{"formula": "Co3PdNi2", "sg": "P-6m2, no. 187", "xc": "r²SCAN", "electronic DOS in a window of about ±0.2 eV centered on the Fermi energy [states/eV per atom]": 0.946, "spin polarization near the Fermi level [%]": -70.86, "highest spin magnetic moment among all atomic sites [Bohr magnetons]": 2.045}